DFT results

| Formula | Symmetry | Functional | Remark | Net moment [μB per atom] |
|---|---|---|---|---|
| Na2Mg3Te4 | Pm | r2SCAN meta-GGA | - | 0.0 |
| monoclinic CsCuZnTiSe4 | Pc | HSEsol | - | 0.0 |
| tetragonal Zn2In3Sn | P-4m2 | r2SCAN meta-GGA | - | 0.0 |
| α-VIr | Cmmm | r2SCAN meta-GGA | the magnetic order is undecided | 0.0 |
| tetragonal YSi3 | I4/mmm | r2SCAN meta-GGA | - | 0.0 |
| triclinic ordered Sr0.5Ca0.5Ta2Si4O14 | P1 | r2SCAN meta-GGA | - | 0.0 |
| RbCuSe4 | P212121 | r2SCAN+rVV10 | - | 0.0 |
| orthorhombic NaAlTi7O16 | Pmm2 | B3LYP | - | 0.0 |
| Pd3ThSe4 | Pm-3n | r2SCAN meta-GGA | - | 0.0 |
| K2Rh2Zn4As5 | I4/mmm | r2SCAN meta-GGA | - | 0.0 |
| Rh2WO6 | P42/mnm | r2SCAN+U | - | 0.0 |
| cubic Ba2HfNbO6 | Fm-3m | r2SCAN meta-GGA | the magnetic order is undecided | 0.0 |
| Lu2O2Se | P63/mmc | r2SCAN+rVV10 | - | 0.0 |
| cubic TlPaO3 | Pm-3m | HSE06 hybrid DFT | - | 0.0 |
| beta-As2Te3 | - | r2SCAN+D4 | - | 0.0 |
| monoclinic Cu3In2GaO6 | C2/m | r2SCAN+U | - | 0.0 |